First-principles data

[HISS] (100) Si3Ge2Sn surface (space group I-4m2), slab thickness 6.0 Å, H-passivated: theoretical lowest direct bandgap = 1.893 eV